Computed values

Calculations on SnGe2SiS8 in P2 with r2SCAN yield a bulk modulus K of 23 GPa.
Calculations on As1 O4 Pd1 in I4<sub>1</sub>md with PBEsol yield a bulk modulus K of 178 GPa.
Calculations on Cu2 Ga1 La2 in Immm with MACE-MPA-0 (machine-learned potential) (remark: doubtful: it relaxed to a cell whose proportions differ from the given one's by over 8%) yield a bulk modulus K of 51 GPa.
Calculations on C1 Sc3 Si1 in Pm-3m with HSE12 yield a bulk modulus K of 119 GPa.
Calculations on Mo2 Ta2 W1 in Fmm2 with PBEsol yield a bulk modulus K of 259 GPa.
Calculations on B6 Hf2 Nb1 in P6/mmm with PET-MAD-S 1.6 (machine-learned potential) yield a bulk modulus K of 212 GPa.
Calculations on Ba1 S1 Se1 Zn1 in P2/m with MACE-MPA-0 (machine-learned potential) yield a bulk modulus K of 23 GPa.
With SevenNet-l3i5 (machine-learned potential), we obtain for Ag1 Au3 Bi4 Sr4 in P-43m a bulk modulus K of 45 GPa.
With PBEsol, we obtain for Pd2 Sn1 Ti1 in I4/mmm a bulk modulus K of 166 GPa.
With SevenNet-l3i5 (machine-learned potential), we obtain for As2 S2 Sb4 Se1 in C2/m (remark: doubtful: it relaxed to a cell whose proportions differ from the given one's by over 8%) a bulk modulus K of 19 GPa.
With r2SCAN, we obtain for Ag2 Au2 K4 S1 Se3 in Imm2 a bulk modulus K of 35 GPa.
Calculations on PdPt5B4 in C2 with PET-OMAD-S (machine-learned potential) yield a bulk modulus K of 247 GPa.
With PBEsol, we obtain for Bi3 Ga1 O6 in P2<sub>1</sub>/c a bulk modulus K of 128 GPa.
With PET-OMAD-S (machine-learned potential), we obtain for Mg2 Mo1 Se8 W1 in P2 a bulk modulus K of 53 GPa.
Calculations on Ir1 Mg4 Rh3 in R-3m with SevenNet-l3i5 (machine-learned potential) yield a bulk modulus K of 133 GPa.
Calculations on Cd2 Hg1 Se2 Te1 in P3m1 with PBEsol yield a bulk modulus K of 48 GPa.